First-principles data

| Formula | Space group | Method | Remark | Result |
|---|---|---|---|---|
| LiDyS₂ | R3̄m | r2SCAN meta-GGA | - | Δa/a0 in percent at a ΔV/V0 of 1% 0.25; Δc/c0 in percent at a ΔV/V0 of 1% 0.49 |
| Ca11Al14O32 | C2 | r2SCAN meta-GGA | signs depend on the cell's orientation | e14 -0.01 C/m²; e16 0.17 C/m²; e21 0.14 C/m²; e22 0.10 C/m²; e23 -0.20 C/m²; e25 0.00 C/m² |